1. vacant O site near the boundary between non-crystalline HfO2 and non-crystalline InGaZnO4, 5.6 Å into the amorphous HfO2 from interface 2, total charge +2, reaction: H in the O vacancy + H on a nearby anion → the vacancy + H2: HISS + transition-state theory with a kT/h prefactor (remark: one path at one site in one model; the H2 is bound to the site; an end point may not be fully relaxed; may include a change elsewhere in the stack; more than one step, with one saddle converged; the reactants have a lower arrangement; not checked against measurements) log10 of the zero-point-corrected forward rate per second (at 125 °C) 11.0, log10 of the zero-point-corrected forward rate per second (at 400 °C) 12.0
2. Si(111), with one H on each top Si atom, etch step (*Si)3SiH + I(g) → (*Si)3Si• + HI(g) (I• taking H), 1.15 nm² cell: r²SCAN+rVV10 change in the cell's outward dipole (after the step, with any gaseous product gone, from the surface before the step) 0.00 e Å
3. unsupported 6-cation-layer HfO2 (001) slab cleaved from the monoclinic P21/c phase, with 1 H2O taken up on each face per 26 Å² cell: r²SCAN+rVV10 (remark: not checked against measurements) spacing between cation layers 1 and 2 (counted from the surface, mean of both faces) 2.609 Å, spacing between cation layers 2 and 3 (counted from the surface, mean of both faces) 2.601 Å, spacing between cation layers 3 and 4 (counted from the surface, mean of both faces) 2.603 Å
4. the gas-phase dissociative ionization e⁻ + P(vinyl)2 → P(vinyl) + C2H3⁺ + 2 e⁻: ωB97M-V//ωB97X-D3(BJ) (remark: not checked against measurements) thermochemical threshold energy at 0 K 11.63 eV
5. Ge(OH)2 + F⁻ channel of DEA to gaseous GeF(OH)2: ωB97M-V//ωB97X-D3(BJ) (remark: not checked against measurements) thermochemical threshold energy at 0 K -0.30 eV
6. rutile-type TiO2 with 2 substitutional Sc on the Ti sublattice and 1 vacancy on the O sublattice per 8-formula-unit cell, lowest arrangement found, (101) film clamped to the lattice of IrO2, space group P1, the ideal rutile cell's axes: DFT (PBEsol) (remark: the same calculation in r2SCAN+rVV10 missed its lab check; r2SCAN+rVV10 missed a lab check of how strain shifts anatase's soft mode; undoped rutile TiO2 comes out much too soft) soft-mode frequency along a 216 cm-1, soft-mode frequency along b 216 cm-1, soft-mode frequency along c 263 cm-1, soft-mode share of the ionic permittivity along a 0.16, soft-mode share of the ionic permittivity along b 0.17, soft-mode share of the ionic permittivity along c 0.16
7. intermetallic RuAl (Pm-3m), free-standing (110) slab, 1.9 nm thick,, 9 atomic layers, 300 K, current along [1-10]: RPBE on rescaled r²SCAN geometries (remark: not checked against measurements; functionals differ widely on its moments) ballistic conductance per width (Fermi level shifted by -0.2 eV) 24.5 G₀/nm, ballistic conductance per width (Fermi level shifted by -0.1 eV) 23.5 G₀/nm, ballistic conductance per width (Fermi level shifted by +0.1 eV) 20.0 G₀/nm, ballistic conductance per width (Fermi level shifted by +0.2 eV) 17.0 G₀/nm
8. w-AlN, Ge atom occupying an Al lattice site: DFT (r2SCAN) (remark: this charge state isn't settled) distance from the Ge atom to its nearest neighbour, N (charge 0) 2.00 Å, displacement of the Ge atom from the lattice site (charge 0) 0.05 Å, distance from the Ge atom to its nearest neighbour, N (charge -1) 2.02 Å, displacement of the Ge atom from the lattice site (charge -1) 0.03 Å
9. O-precovered Ru(0001) (0.25 ML, hcp sites, 2×2), surface Ru atom (bonded to 9 Ru, and to Cl of the adsorbate; 1.2 Å below the adsorbate-free surface's top heavy atom; one of 2 alike) beside intact adsorbed HfCl4, coverage 0.99 per nm²: RPBE ΔSCF on r²SCAN+rVV10 geometries (remark: its lab check passed, but had no case like this) core-level Ru 3d5/2 binding energy (from the Fermi level, calibrated to one measured line) 279.71 eV, core-level Ru 3d5/2 binding-energy shift (relative to the substrate's own line) -0.28 eV
10. gaseous ScCl2(SMe), name: dichloro(methanethiolato)scandium: ωB97M-V without VV10//ωB97X-D3(BJ) (remark: not checked against measurements) mean static electronic polarizability 14.6 Å³
11. Ir (Fm-3m), substitutional O (O_Ir) in the off-centre configuration: RPBE + defect scattering theory residual resistivity in the dilute limit 5.16 μΩ cm per at.%
12. quartz (SiO2) (P3221), C–C defect pair (C_O–C_Si), charge +1, spin 1/2, about C1 symmetry, nucleus: O with 1 C at 1.28 Å and 1 Si at 1.71 Å, 2.41 Å from the atom with the most spin: PBEsol on HSE06 geometries isotropic ¹⁷O hyperfine coupling a -3.67 MHz, axial ¹⁷O hyperfine coupling b (A∥ = a + 2b) -10.2 MHz, quadrupole coupling eQVzz/h of ¹⁷O -7.87 MHz, net spin on the atom (in its Voronoi cell) 0.055 electrons
13. amorphous InGaZnO4 of low density (5.24 g/cm³), O atom (neighbours Zn at 1.82 Å (which has 3 O), Ga at 1.88 Å (4 O), Zn at 1.90 Å (4 O); 2.99 Å from the defect) at an O vacancy (charge 0; the missing O was bonded to 2 Ga and 1 Zn; nearest metals Ga at 1.6 Å, Ga at 1.7 Å, Zn at 2.6 Å, Ga at 3.3 Å and Zn at 3.5 Å): DFT (r2SCAN) (remark: not checked against measurements; a learned potential made the glass; with the core hole its sign may differ) initial-state O 1s binding-energy shift (relative to its element's mean in the defect-free film) 0.41 eV, initial-state O 1s binding-energy shift (relative to the same atom without the defect) 0.43 eV
14. bare tetragonal W2N(001), of the β-Mo2N type, surface N atom (bonded to 5 W; level with the surface's top heavy atom; one of 8 alike): r²SCAN ΔSCF on r²SCAN+rVV10 geometries (remark: its lab check passed, but had no case like this; the surface is metastable, as it has a lower form) core-level N 1s binding energy (from the Fermi level, calibrated to one measured line) 398.32 eV, core-level N 1s binding-energy shift (relative to the substrate's own line) -0.12 eV, initial-state part of the N 1s shift (relative to the substrate's own line) 0.02 eV, final-state (screening) part of the N 1s shift (relative to the substrate's own line) -0.14 eV
15. tetragonal (P42/nmc) HfO2:Sc with Sc at a cation-site fraction of 12.5% and compensating V_O at an O-site fraction of 3.12%, stress-free, one quasi-random Hf28Sc4O62 cell: DFT (r2SCAN) (remark: not checked against measurements; the tetragonal cell is distorted, and is tetragonal only on average) mean optical permittivity 4.65
16. a-Si3N4 with 4.3 F/nm² and 4.3 NH/nm², reaction F* + BuSH → SBu* + HF (BuSH = butanethiol), 1.16 nm² cell, gas at 10 Pa: transition-state theory on optB88-vdW//r²SCAN+rVV10 (remark: r2SCAN+rVV10 missed its lab check on sticking probabilities; its edge-sharing tetrahedra may be unusually reactive; one patch of a glass that a learned potential made; the slab has a lower form) log10 of the net rate per site in s⁻¹, ignoring competing reactions (150 °C) -13.2, log10 of the net rate per site in s⁻¹, ignoring competing reactions (250 °C) -10.9, log10 of the net rate per site in s⁻¹, ignoring competing reactions (350 °C) -9.4, log10 of the net rate per site in s⁻¹, ignoring competing reactions (450 °C) -8.2
17. decomposition of adsorbed CH2NC to adsorbed CH2 and adsorbed CN on Al/Rh-terminated RhAl(110): RPBE//rev-vdW-DF2 (remark: not checked against measurements) reaction energy (each species adsorbed separately) -0.02 eV
18. the gas-phase dissociative ionization e⁻ + InCl3(CO) → InCl2(CO) + Cl⁺ + 2 e⁻: PBE0-D3(BJ)//ωB97X-D3(BJ) (remark: not checked against measurements) thermochemical threshold energy at 0 K 16.72 eV
19. zinc-blende InAs (F-43m), C atom occupying an As lattice site, charge -1, no free-carrier scattering, 1e20 defects/cm³: PBEsol (partly with r²SCAN force constants) + T-matrix and Boltzmann transport (remark: the same calculation in r2SCAN missed its lab check on dopants that give free carriers; the defect's scattering is probably a little low; the host's gap nearly or wholly closes in this functional) reduction of the lattice thermal conductivity at 300 K 26 %, added thermal resistivity at 300 K 17 m K/kW
20. Pca2₁ HfO2 with Y on 3.12% and Nb on 3.12% of the cation sites, stress-free, one quasi-random Hf30YNbO64 cell, single domain, axis 1 the long one and 3 along the polarization as counted from fluorite: DFT (LDA) (remark: not checked against measurements) elastic constant C44 95 GPa, elastic constant C55 100 GPa, elastic constant C66 142 GPa
21. gas-phase dissociative ionization e⁻ + SnMe2(NH2)2 → SnMe(NH2)2 + CH3⁺ + 2 e⁻: CCSD(T)//ωB97X-D3(BJ) (remark: not checked against measurements) thermochemical threshold energy at 0 K 12.69 eV
22. gaseous Cu(PMe3), name: (trimethylphosphine)copper: CCSD(T)//ωB97X-D3(BJ) (remark: not checked against measurements) vertical ionization energy 5.21 eV, adiabatic ionization energy 5.12 eV, adiabatic electron affinity (the anion is in loosely held pieces) 0.61 eV, anion vertical detachment energy (the anion is in loosely held pieces) 1.46 eV
23. bare cubic TaN(100), distorted, reaction H2 → H* + H* (with one H going to the surface's N), 1.54 nm² cell, gas at 10 Pa: transition-state theory on r²SCAN+rVV10 (remark: this method missed its lab check on barriers; a structure isn't fully relaxed; the ideal slab's distortion is peculiar to this cell; the product can fall back, so it assumes a further step that takes 1 s; with estimated vibrations) log10 of the net rate per site in s⁻¹, ignoring competing reactions (150 °C) -5.0, log10 of the net rate per site in s⁻¹, ignoring competing reactions (250 °C) -6.0, log10 of the net rate per site in s⁻¹, ignoring competing reactions (350 °C) -6.8, log10 of the net rate per site in s⁻¹, ignoring competing reactions (450 °C) -7.3
24. strontium platinum antimonide SrPtSb (P-6m2): RPBE + Boltzmann transport with electron-phonon scattering (remark: the same calculation in r2SCAN missed its lab check on Hall coefficients for a constant mean free path; without dispersion, so weakly bound layers or chains may lie too far apart; so anisotropic that a polycrystal's value can lie far from the mean) ordinary weak-field Hall coefficient at 295 K (negative if electron-like) (field along a) 2.59 ×10⁻¹⁰ m³/C, ordinary weak-field Hall coefficient at 295 K (negative if electron-like) (field along c) 5.51 ×10⁻¹⁰ m³/C, ordinary weak-field Hall coefficient at 295 K (negative if electron-like) (averaged over directions) 3.56 ×10⁻¹⁰ m³/C, phonon-limited Hall mobility at 295 K (from the means over directions) 12 cm²/(V s)